First-principles data

PBEsol run on CuCoHf2Ge2 (P3m1), (11-20) facet, 8.1 Å thin film finished: DOS within ~0.2 eV of E_F = 0.616 states/eV per atom
AM05 run on Ni2Co, film with its surfaces parallel to the (001) planes, ~10 Å thick, outermost Ni replaced by Pt finished: DOS within ~0.2 eV of E_F = 1.429 states/eV per atom, spin polarisation in the vicinity of the Fermi level = -71.56 %, maximum local spin moment = 1.819 μ_B
r2SCAN run on BiInAu (P6_3mc) finished: DOS within ~0.2 eV of E_F = 0.459 states/eV per atom, Voigt–Reuss–Hill shear modulus = 5.72 GPa, Young's modulus (Voigt–Reuss–Hill average) = 16.61 GPa, elastic modulus C11 = 69.63 GPa, elastic modulus C12 = 56.53 GPa, elastic modulus C13 = 50.03 GPa
LDA run on Co5Ge3 (P6_3/mcm), (10-11) facet, 5.6 Å thin film finished: DOS within ~0.2 eV of E_F = 1.465 states/eV per atom, spin polarisation in the vicinity of the Fermi level = -50.85 %, maximum local spin moment = 1.275 μ_B